{"compound": "gaseous SbMe2(vinyl)", "method": "PBE0-D3(BJ)", "min. d(Sb-C) (central atom–ligand) [angstrom]": 2.135, "maximum centre–ligand Sb–C bond distance [angstrom]": 2.157, "IAO charge on the central Sb [e]": 0.75, "net atomic charge of the central antimony atom by Bader partitioning [e]": 1.11}